With DFT (PBEsol), we obtain for Ag2KCsO4 (space group C2, #5) (remark: doubtful) a hole mass (harmonic mean over directions) of 3.128 m_e.